| formula | symmetry | case | theory | result |
|---|---|---|---|---|
| interstitial H at the (112)[1-10] symmetric tilt grain boundary in C11b MoSi2 | - | 2.44 solutes per nm² of boundary | r2SCAN meta-GGA | nearest-neighbor H-Mo distance (shortest) 1.88 Å; nearest-neighbor H-Si distance (shortest) 2.30 Å; Bader charge on the hydrogen solute -0.29 e; increase in normal expansion over the pure, solute-free grain boundary 0.01 Å |
| Mo3Al | Pm-3n, no. 223 | V_Mo–H complex, hydrogen with 3 Mo and 1 Al in its coordination shell | r2SCAN meta-GGA | shortest H-Mo interatomic distance 1.89 Å; shortest H-Al interatomic distance 2.41 Å; H offset from the closest perfect-lattice Mo position (a vacancy) 1.43 Å |
| H at the Σ13 (510)[001] symmetric tilt grain boundary in bcc Mo | - | interstitial, 3.95 solute atoms per nm² | r2SCAN meta-GGA | nearest-neighbor H-Mo distance (shortest) 1.94 Å; Bader charge on the hydrogen solute -0.46 e; increase in normal expansion over the pure, solute-free grain boundary 0.05 Å |